compound  space group  theory  result
La3NaGeS3  I4132  r²SCAN  calculated density 4.63 g cm⁻³; decomposition energy ΔE_d (compound minus competing phases) 17 meV atom⁻¹; E_coh per atom 5.13 eV per atom
ThYLa22OTe46  P1  r²SCAN  calculated density 6.61 g cm⁻³; decomposition energy ΔE_d (compound minus competing phases) 48 meV atom⁻¹; E_coh per atom 4.51 eV per atom; electronic density of states at the Fermi level N(E_F) 0.09 per eV per atom
In7AsP6  I-4m2  r2SCAN+rVV10  calculated density 4.89 g cm⁻³; decomposition energy ΔE_d (compound minus competing phases) 2 meV atom⁻¹; E_coh per atom 3.41 eV per atom
Zr2Ta3C4Bi2  P-3m1  PBEsol  calculated density 11.59 g cm⁻³; decomposition energy ΔE_d (compound minus competing phases) 40 meV atom⁻¹; electronic density of states at the Fermi level N(E_F) 0.33 per eV per atom